{"compound": "SrMg6Zn2", "space_group": "P4/mmm", "method": "r2SCAN+rVV10", "modulus of rigidity [GPa]": 17, "Young's modulus (Y) [GPa]": 44}
{"compound": "HfNb3Al2C2", "space_group": "P3m1", "method": "DFT-r2SCAN", "modulus of rigidity [GPa]": 121, "Young's modulus (Y) [GPa]": 294}